First-principles data

aqueous Si(OSiH3)(OH)2-OSiH3 + F⁻ reaction (Si–O cleavage, SiO2 cluster model), 2 extra explicit H2O, [etchant] = 1 M, associative pathway | ωB97M-V/SMD//B3LYP-D4 (remark: this method missed its lab check) | gas-phase electronic part of the Gibbs energy barrier at 25 °C -126.4 kJ/mol | continuum solvation part of the Gibbs energy barrier at 25 °C 105.4 kJ/mol | zero-point part of the Gibbs energy barrier at 25 °C 13.0 kJ/mol | thermal enthalpy part of the Gibbs energy barrier at 25 °C -5.4 kJ/mol | entropic (-TΔS) part of the Gibbs energy barrier at 25 °C 64.1 kJ/mol
the aqueous cleavage of the Ta-O bond of TaO(OH)2-OTaO(OH)2 (a cluster model of Ta2O5) by OH⁻, 3 further explicit waters, etchant at 1 mol/L, hydrolysis | ωB97M-V/SMD//B3LYP-D4 (remark: this method missed its lab check; the metal has fewer neighbors than in many solids, so may react far more easily than its film; the metal may hold too few waters; ωB97M-V's barriers on metals are below measured ones; forms with a further bridge, which can be much lower, were left out) | gas-phase electronic part of the Gibbs energy barrier at 25 °C 40.7 kJ/mol | continuum solvation part of the Gibbs energy barrier at 25 °C 10.5 kJ/mol | zero-point part of the Gibbs energy barrier at 25 °C -1.2 kJ/mol
H3PO4-promoted hydrolytic cleavage of the SiF2-NH bond (Si–N) in cyclic SiF2NH(SiH2NH)3 (a cluster model for silicon nitride) in water, 3 extra explicit H2O, [etchant] = 1 M, associative pathway | ωB97M-V/SMD//B3LYP-D4 (remark: this method missed its lab check; ωB97M-V's Si-N barriers are far below those from measured etch rates) | gas-phase electronic part of the Gibbs energy barrier at 25 °C 115.9 kJ/mol | continuum solvation part of the Gibbs energy barrier at 25 °C -31.1 kJ/mol | zero-point part of the Gibbs energy barrier at 25 °C -3.4 kJ/mol | thermal enthalpy part of the Gibbs energy barrier at 25 °C 0.5 kJ/mol | entropic (-TΔS) part of the Gibbs energy barrier at 25 °C -1.6 kJ/mol
aqueous GeH2(SiH3)-SiH3 + F⁻ reaction (Ge–Si cleavage, SiGe cluster model), direct reaction in 1 M etchant without forming an adduct, 6 extra explicit solvent waters | ωB97M-V/SMD//B3LYP-D4 (remark: this method missed its lab check; rough, as its top isn't a saddle; ωB97M-V's barriers for Ge and SiGe are far above those from measured etch rates) | gas-phase electronic part of the Gibbs energy barrier at 25 °C 110.6 kJ/mol | continuum solvation part of the Gibbs energy barrier at 25 °C 9.6 kJ/mol | zero-point part of the Gibbs energy barrier at 25 °C -5.0 kJ/mol | thermal enthalpy part of the Gibbs energy barrier at 25 °C 5.7 kJ/mol | entropic (-TΔS) part of the Gibbs energy barrier at 25 °C 40.2 kJ/mol
H2PO4⁻-induced splitting of the Si–O bond in the borosilicate glass model Si(OH)3-OB(OH)2 under aqueous conditions, 3 extra explicit H2O, [etchant] = 1 M, associative pathway | ωB97M-V/SMD//B3LYP-D4 (remark: this method missed its lab check) | gas-phase electronic part of the Gibbs energy barrier at 25 °C -140.8 kJ/mol | continuum solvation part of the Gibbs energy barrier at 25 °C 127.8 kJ/mol | zero-point part of the Gibbs energy barrier at 25 °C 5.6 kJ/mol | thermal enthalpy part of the Gibbs energy barrier at 25 °C -4.5 kJ/mol | entropic (-TΔS) part of the Gibbs energy barrier at 25 °C 64.6 kJ/mol
Si-O bond-breaking step in wet etching of low-k OSG (modeled by the Si(CH3)F2-OSiH3 cluster) by HF plus H3O⁺ in water, with 3 extra water molecules treated explicitly, 1 mol L⁻¹ preassembled etchant, via an associative pathway | ωB97M-V/SMD//B3LYP-D4 (remark: this method missed its lab check) | gas-phase electronic part of the Gibbs energy barrier at 25 °C -17.0 kJ/mol | continuum solvation part of the Gibbs energy barrier at 25 °C 10.3 kJ/mol | zero-point part of the Gibbs energy barrier at 25 °C 12.3 kJ/mol | thermal enthalpy part of the Gibbs energy barrier at 25 °C -1.2 kJ/mol | entropic (-TΔS) part of the Gibbs energy barrier at 25 °C 58.8 kJ/mol
aqueous oxidation of the Si-P bond of SiH2(OH)-PH2 (a cluster model of phosphorus-doped silicon) by H2O2 with HF, 3 additional explicit water molecules, 1 M preassociated etchant, stepwise oxidation | ωB97M-V/SMD//B3LYP-D4 (remark: this method missed its lab check) | gas-phase electronic part of the Gibbs energy barrier at 25 °C 35.8 kJ/mol | continuum solvation part of the Gibbs energy barrier at 25 °C 16.6 kJ/mol | zero-point part of the Gibbs energy barrier at 25 °C -2.4 kJ/mol | thermal enthalpy part of the Gibbs energy barrier at 25 °C 3.1 kJ/mol | entropic (-TΔS) part of the Gibbs energy barrier at 25 °C 42.8 kJ/mol
the aqueous cleavage of the Si-N bond of Si(OH)F2-NHSiH3 (a cluster model of silicon nitride) by H2PO4⁻, 3 further explicit waters, etchant at 1 mol/L, associative path | ωB97M-V/SMD//B3LYP-D4 (remark: this method missed its lab check; ωB97M-V's Si-N barriers are far below those from measured etch rates) | gas-phase electronic part of the Gibbs energy barrier at 25 °C 11.5 kJ/mol | continuum solvation part of the Gibbs energy barrier at 25 °C 13.5 kJ/mol | zero-point part of the Gibbs energy barrier at 25 °C -6.1 kJ/mol | thermal enthalpy part of the Gibbs energy barrier at 25 °C -2.9 kJ/mol | entropic (-TΔS) part of the Gibbs energy barrier at 25 °C 5.9 kJ/mol
aqueous acid attack by H3O⁺ on cluster-modeled TiO2 (Ti(OH)3-OTi(OH)3) with hydrolytic Ti-O bond rupture, no added explicit water, 1 mol L⁻¹ etchant, hydrolytic cleavage path | ωB97M-V/SMD//B3LYP-D4 (remark: this method missed its lab check; the metal has fewer neighbors than in many solids, so may react far more easily than its film; the metal may hold too few waters; with so few waters the barrier may be far off; ωB97M-V's barriers on metals are below measured ones; forms with a further bridge, which can be much lower, were left out) | gas-phase electronic part of the Gibbs energy barrier at 25 °C 77.2 kJ/mol | continuum solvation part of the Gibbs energy barrier at 25 °C -10.7 kJ/mol | zero-point part of the Gibbs energy barrier at 25 °C -13.8 kJ/mol | thermal enthalpy part of the Gibbs energy barrier at 25 °C 0.0 kJ/mol | entropic (-TΔS) part of the Gibbs energy barrier at 25 °C -0.3 kJ/mol
cleavage of the Al–P bond by H3PO4 in water for the Al(OH)2(H2O)-PH2 cluster model of AlP, plus 3 explicit H2O, etchant conc. 1 M, route beginning with attachment of the incoming group to the metal | ωB97M-V/SMD//B3LYP-D4 (remark: this method missed its lab check; the metal has fewer neighbors than in many solids, so may react far more easily than its film; the metal may hold too few waters; ωB97M-V's barriers on metals are below measured ones) | gas-phase electronic part of the Gibbs energy barrier at 25 °C 120.4 kJ/mol | continuum solvation part of the Gibbs energy barrier at 25 °C -69.3 kJ/mol | zero-point part of the Gibbs energy barrier at 25 °C -17.8 kJ/mol | thermal enthalpy part of the Gibbs energy barrier at 25 °C 1.4 kJ/mol | entropic (-TΔS) part of the Gibbs energy barrier at 25 °C -2.5 kJ/mol
Mo-O bond breaking by HF2⁻(aq) in MoO3 modeled as a MoO2(OH)-OMoO2OH cluster, +1 explicit H₂O, etchant 1 mol/L, metal coordinates the incoming group first | ωB97M-V/SMD//B3LYP-D4 (remark: this method missed its lab check; the metal has fewer neighbors than in many solids, so may react far more easily than its film; the metal may hold too few waters; with so few waters the barrier may be far off; ωB97M-V's barriers on metals are below measured ones; forms with a further bridge, which can be much lower, were left out) | gas-phase electronic part of the Gibbs energy barrier at 25 °C 66.4 kJ/mol | continuum solvation part of the Gibbs energy barrier at 25 °C -24.0 kJ/mol | zero-point part of the Gibbs energy barrier at 25 °C -11.7 kJ/mol | thermal enthalpy part of the Gibbs energy barrier at 25 °C -2.8 kJ/mol | entropic (-TΔS) part of the Gibbs energy barrier at 25 °C 4.7 kJ/mol
the aqueous cleavage of the Ge-O bond of Ge(OH)3-OGe(OH)3 (a cluster model of GeO2) by acid hydrolysis with H3O⁺, 6 further explicit waters, etchant at 1 mol/L, associative path | ωB97M-V/SMD//B3LYP-D4 (remark: this method missed its lab check; probably too high, as the hydronium must stay beside the bond) | gas-phase electronic part of the Gibbs energy barrier at 25 °C -59.3 kJ/mol | continuum solvation part of the Gibbs energy barrier at 25 °C 29.9 kJ/mol | zero-point part of the Gibbs energy barrier at 25 °C 6.9 kJ/mol | thermal enthalpy part of the Gibbs energy barrier at 25 °C -5.5 kJ/mol | entropic (-TΔS) part of the Gibbs energy barrier at 25 °C 69.7 kJ/mol
the aqueous cleavage of the Sc-N bond of ScF2(H2O)-NHSc(OH)2(H2O) (a cluster model of ScN) by F⁻, 3 further explicit waters, etchant at 1 mol/L, a path on which the metal first binds the new group | ωB97M-V/SMD//B3LYP-D4 (remark: this method missed its lab check; the metal has fewer neighbors than in many solids, so may react far more easily than its film; the metal may hold too few waters; ωB97M-V's barriers on metals are below measured ones; forms with a further bridge, which can be much lower, were left out) | gas-phase electronic part of the Gibbs energy barrier at 25 °C 71.9 kJ/mol | continuum solvation part of the Gibbs energy barrier at 25 °C -16.5 kJ/mol | zero-point part of the Gibbs energy barrier at 25 °C -6.4 kJ/mol | thermal enthalpy part of the Gibbs energy barrier at 25 °C 1.0 kJ/mol | entropic (-TΔS) part of the Gibbs energy barrier at 25 °C -2.7 kJ/mol
aqueous Ge(OH)F2-SiH3 + F⁻ reaction (Ge–Si cleavage, SiGe cluster model), 3 extra explicit H2O, [etchant] = 1 M, associative pathway | ωB97M-V/SMD//B3LYP-D4 (remark: this method missed its lab check; ωB97M-V's barriers for Ge and SiGe are far above those from measured etch rates) | gas-phase electronic part of the Gibbs energy barrier at 25 °C 183.5 kJ/mol | continuum solvation part of the Gibbs energy barrier at 25 °C -21.3 kJ/mol | zero-point part of the Gibbs energy barrier at 25 °C -11.9 kJ/mol | thermal enthalpy part of the Gibbs energy barrier at 25 °C -3.7 kJ/mol | entropic (-TΔS) part of the Gibbs energy barrier at 25 °C 8.1 kJ/mol
attack of the HO2⁻ anion on the Si-N bond of the silicon nitride model cluster Si(NH2)F2-NHSiH3 in aqueous solution, cleaving it with the O-O bond of the anion preserved, 3 extra explicit H2O, [etchant] = 1 M, associative pathway | ωB97M-V/SMD//B3LYP-D4 (remark: this method missed its lab check; ωB97M-V's Si-N barriers are far below those from measured etch rates) | gas-phase electronic part of the Gibbs energy barrier at 25 °C 75.7 kJ/mol | continuum solvation part of the Gibbs energy barrier at 25 °C -29.3 kJ/mol | zero-point part of the Gibbs energy barrier at 25 °C -12.4 kJ/mol | thermal enthalpy part of the Gibbs energy barrier at 25 °C -2.3 kJ/mol | entropic (-TΔS) part of the Gibbs energy barrier at 25 °C 4.5 kJ/mol
aqueous oxidation of the Si-Si bond of SiH2F-SiH3 (a silicon cluster model) by H2O2 with F⁻, 3 additional explicit water molecules, 1 M preassociated etchant, stepwise oxidation | ωB97M-V/SMD//B3LYP-D4 (remark: this method missed its lab check) | gas-phase electronic part of the Gibbs energy barrier at 25 °C 73.2 kJ/mol | continuum solvation part of the Gibbs energy barrier at 25 °C 3.7 kJ/mol | zero-point part of the Gibbs energy barrier at 25 °C -13.4 kJ/mol | thermal enthalpy part of the Gibbs energy barrier at 25 °C -0.7 kJ/mol | entropic (-TΔS) part of the Gibbs energy barrier at 25 °C -2.7 kJ/mol
Si–Si bond oxidation by H2O2 in the presence of NH3 in water (SiF3-SiH3 cluster model of Si), 3 additional explicit water molecules, 1 M preassociated etchant, stepwise oxidation | ωB97M-V/SMD//B3LYP-D4 (remark: this method missed its lab check; a deeper minimum may come first, from which it would be higher) | gas-phase electronic part of the Gibbs energy barrier at 25 °C -3.1 kJ/mol | continuum solvation part of the Gibbs energy barrier at 25 °C 45.1 kJ/mol | zero-point part of the Gibbs energy barrier at 25 °C -5.6 kJ/mol | thermal enthalpy part of the Gibbs energy barrier at 25 °C -1.0 kJ/mol | entropic (-TΔS) part of the Gibbs energy barrier at 25 °C 2.3 kJ/mol